Calculated properties

Crystal	Space group	Case	Method	Result
C₃O₂Zr₆	C2/m	(110)-oriented surface, d_slab = 4.7 Å	MACE-MPA-0 (machine-learned potential)	surface energy γ 2.07 J/m^2
BiBr₄Te₂	P1̄	2D slab, 1L nanosheet	r2SCAN+D3(BJ)	cleaving energy 0.29 J/m^2
intermetallic Ta₂Ti₄SnPb	C2	-	SevenNet-0 (machine-learned potential)	cell volume per atom 18.5 Å3/atom
HKO	P2₁/c	neutral He interstitial defect (Heᵢ), relative to the pure elements, supercell of 24 atoms	MACE-MPA-0+D3(BJ) (machine-learned potential)	formation energy 0.14 eV